Computed values

A neutral Y vacancy (site 2 of 2) in Y3Ni7Ge4 (C2/m) (28-atom cell) was studied in HISS, where its electronic density of states near the Fermi level (within about 0.4 eV) equals 0.422 states/eV per atom.

Within rVV10, Cl substituting for S (next to 1 Ta and 2 V) in Ta2WVS8 (Pmm2) (1 in 16) is found to have an electronic density of states near the Fermi level (within about 0.4 eV) of 0.521 states/eV per atom, a total magnetization of the cell of 0.000 μB and a maximum local spin moment of 0.000 μB.

Ru4Au5 intermetallic (#139) was studied in r2SCAN, where its electronic density of states near the Fermi level (within about 0.4 eV) equals 1.011 states/eV per atom.

V_Zr[0] (site 1 of 2) in hafnium zirconium carbide (Hf4Zr3C7) (#166) (42-site supercell) was studied in HSE06, where its electronic density of states near the Fermi level (within about 0.4 eV) equals 0.220 states/eV per atom.

Within PBEsol, MgPt2Ga intermetallic (#139) is found to have an electronic density of states near the Fermi level (within about 0.4 eV) of 0.247 states/eV per atom.

Within r²SCAN+D3(BJ), P_S (site 4 of 4) in Pt5S4Se3Te3 (#1) (substituted fraction x = 1/8) is found to have an electronic density of states near the Fermi level (within about 0.4 eV) of 0.213 states/eV per atom.

La_Ba in Ba6IrPt2 intermetallic (#148) (substituted fraction x = 1/24) was studied in HISS, where its electronic density of states near the Fermi level (within about 0.4 eV) equals 0.558 states/eV per atom.

Within r2SCAN, V_Sb[0] in HfZrCSb (#186) (32-site supercell) is found to have an electronic density of states near the Fermi level (within about 0.4 eV) of 0.474 states/eV per atom.

V_Zn[0] in La2RuZn3 intermetallic (#166) (24-site supercell) was studied in PBEsol, where its electronic density of states near the Fermi level (within about 0.4 eV) equals 0.790 states/eV per atom.

V_Al[0] (site 3 of 3) in niobium molybdenum aluminum nitride (Nb2MoAl3N6) (#156) (48-site supercell) was studied in HSE06, where its electronic density of states near the Fermi level (within about 0.4 eV) equals 0.311 states/eV per atom.

Within PBEsol, Rh5PtNi2 (I4/mmm) is found to have an electronic density of states near the Fermi level (within about 0.4 eV) of 1.446 states/eV per atom, a spin polarization near the Fermi level of -13.04 % and a maximum local spin moment of 0.832 μB.

Within vdW-DF2, Au5Zn2 intermetallic (#15) is found to have an electronic density of states near the Fermi level (within about 0.4 eV) of 0.261 states/eV per atom.

Within r2SCAN, Ru_Fe in L12 Ni3Fe (substituted fraction x = 1/8) is found to have an electronic density of states near the Fermi level (within about 0.4 eV) of 0.652 states/eV per atom, a spin polarization near the Fermi level of -55.87 %, a total magnetization of the cell of 41.64 μB and a maximum local spin moment of 3.244 μB.

V_O[0] in potassium scandium ruthenium oxide (K2ScRuO6) (#225) (40-site supercell) was studied in r2SCAN, where its electronic density of states near the Fermi level (within about 0.4 eV) equals 0.471 states/eV per atom.

Within HISS+SOC, Sc2BiS (C2/m) is found to have an electronic density of states near the Fermi level (within about 0.4 eV) of 0.379 states/eV per atom.

Within r²SCAN+SOC, V_Ag[0] (site 4 of 4) in Ag4CuIn intermetallic (#156) (24-site supercell) is found to have an electronic density of states near the Fermi level (within about 0.4 eV) of 0.279 states/eV per atom.

Within LDA, La6Sn2Te3S (#2) is found to have an electronic density of states near the Fermi level (within about 0.4 eV) of 0.406 states/eV per atom.

Within mBEEF, gadolinium manganese silicide (GdMn2Si2) (#139) is found to have an electronic density of states near the Fermi level (within about 0.4 eV) of 0.554 states/eV per atom, a spin polarization near the Fermi level of -33.58 % and a maximum local spin moment of 6.855 μB.

titanium chromium gallium sulfide (Ti2Cr2GaS8) (#44) was studied in r²SCAN+rVV10, where its electronic density of states near the Fermi level (within about 0.4 eV) equals 0.117 states/eV per atom, its spin polarization near the Fermi level equals 60.37 % and its maximum local spin moment equals 2.798 μB.

NbCu2 (P6/mmm) was studied in HISS (remark: doubtful), where its electronic density of states near the Fermi level (within about 0.4 eV) equals 0.259 states/eV per atom.

Within PBEsol, Y_Rh[0] (site 2 of 2) in Y4Rh3Au intermetallic (#123) (32-site supercell) is found to have an electronic density of states near the Fermi level (within about 0.4 eV) of 0.642 states/eV per atom.

In substituting for Zn (8-fold site) in Ru9Zn7Sb8 (Fm-3m) (1 in 7) was studied in r²SCAN+SOC, where its electronic density of states near the Fermi level (within about 0.4 eV) equals 0.471 states/eV per atom.

Nb_Ni[0] in NbCo4Ni intermetallic (#216) (24-site supercell) was studied in vdW-DF-C09, where its electronic density of states near the Fermi level (within about 0.4 eV) equals 1.518 states/eV per atom, its spin polarization near the Fermi level equals -35.79 % and its maximum local spin moment equals 0.791 μB.

Within r2SCAN, a neutral Ni vacancy (next to 4 Fe, 4 Mn and 4 Ni) in Mn2Fe3Ni3 (P4mm) (32-atom cell) is found to have an electronic density of states near the Fermi level (within about 0.4 eV) of 0.664 states/eV per atom, a spin polarization near the Fermi level of -52.97 %, a total magnetization of the cell of 71.21 μB and a maximum local spin moment of 3.729 μB.